DFT results

Within harmonic transition-state theory on RPBE//rev-vdW-DF2, the elementary step Ru(CO)4* → Ru(CO)3* + CO* on Ru(0001) at an O precoverage of 5.9 nm⁻² (cell cross-section 1.02 nm^2) (remark: the layer rearranges into a higher form than its reference, and a lower one may exist; may be too fast, as any rise to the separated fragments isn't counted) is found to have a log10 of the rate constant of the forward reaction in s⁻¹ at 200 °C of 10.9, a log10 of the rate constant of the forward reaction in s⁻¹ at 300 °C of 11.2, a log10 of the rate constant of the forward reaction in s⁻¹ at 400 °C of 11.4 and a log10 of the reactive sticking coefficient at 300 °C, neglecting site blocking by the layer of 0.0.